Calculated properties

rock-salt MgO with 2 Sc for Mg and 1 Mg vacancy in 16 formula units, lowest arrangement found, stress-free, space group Fmm2, pseudocubic axes a ≤ b ≤ c
functional: DFT (PBEsol)
remark: the same calculation in r2SCAN+rVV10 missed its lab check
soft-mode frequency along the a axis: 330 cm⁻¹
polar soft-mode frequency ωSM along b: 330 cm⁻¹
soft phonon frequency for polarization along c: 321 cm⁻¹
soft-mode fraction of the ionic dielectric tensor component ε_ion,aa: 0.11
Δε_soft/ε_ion along b: 0.11
fraction of the c-axis ionic permittivity due to the soft mode: 0.13

Ta(110) with 0.8 Cl per nm² on its terrace, etch step *TaOCl2 + *Cl → TaOCl3(g) (the Ta is an adatom, and takes Cl from the terrace), 1.23 nm² cell
functional: r2SCAN+rVV10
ZPE correction to Ea: -0.02 eV
zero-point correction to the reaction energy to the separated products: -0.01 eV

HfO4Si (I41/amd, #141), Si(Hf)–H(i) pair, in its lowest form at each charge
functional: DD-r2SCAN
remark: not checked against measurements
E(2+/+) - E_VBM: 1.07 eV
pressure derivative of the (+2/+1) level position above the valence-band maximum: -10 meV/GPa
pressure coefficient of EC − ε(+2/+1): 34 meV/GPa

bixbyite O3Y2, Si(Y), on the Y site with 6 O neighbours at a mean 2.28 Å, net spin 0 μB at charge -1 and 1 μB at charge -2, in a metastable form at charge -1
functional: DD-r2SCAN
remark: it has rearranged away from the named sites; the host also self-traps holes; such values missed their lab check
luminescence band width at 0 K for capture of a hole by the defect with charge -2: 0.52 eV

H2O2-mediated Sc–O bond scission in the Sc2O3 model cluster Sc(OH)F(H2O)-OSc(OH)2(H2O) in water without cleavage of the etchant's O–O bond, 3 further explicit waters, etchant at 1 mol/L, a path on which the metal first binds the new group
functional: ωB97M-V/SMD//B3LYP-D4
remark: this method missed its lab check; in ωB97M-V/SMD it lies below a neighboring minimum, so is no barrier from that side; includes the metal's uptake of water; the metal may hold too few waters; forms with a further bridge, which can be much lower, were left out
G(TS2) − G(separated reactants) for H transfer at 25 °C: -91.1 kJ mol⁻¹

gas-phase ligand exchange AlH(CH3CH(CH3)O)(CH3) + SiH4 → AlH2(CH3CH(CH3)O) + SiH3CH3
functional: CCSD(T)//ωB97X-D3(BJ)
remark: not checked against measurements
ΔH‡ (298 K, singlet path, vs. separated reactants): 110.9 kJ mol⁻¹

gas-phase abstraction Ru(CH2CHCH2)2(cod) + OH → Ru(cyclo[CH2CH2CHCHCH2CHCHCH])(CH2CHCH2)2 + H2O, cod: 1,5-cyclooctadiene
functional: ωB97X-D3(BJ)
first reactant's reacting C–H bond length: 1.11 Å
first-reactant Mayer bond order for the C–H bond that undergoes reaction: 0.94
Hirshfeld atomic charge on ruthenium in reactant 1: 0.40 e
q(C) at the reaction center of reactant 1 (Hirshfeld): -0.08 e

MoO2Cl2* dissociation to MoOCl2* + O* on NH/Mo(321) with 12.6 NH species/nm², 1.11 nm² cell
functional: harmonic transition-state theory on r2SCAN+rVV10//rev-vdW-DF2
remark: the same calculation in rev-vdW-DF2 missed its lab check on clean surfaces' barriers; the barrier may be far too high, as the path may not begin at the reactant's lowest pose; the layer rearranges into a higher form than its reference, and a lower one may exist; the barrier may be far too high, as the top wasn't joined to the reactant; no saddle, as the path falls straight to the products; may be too fast, as any rise to the separated fragments isn't counted
log10 γ (reaction probability per gas-phase collision with the surface, no blocking by the layer, 300 °C): 0.0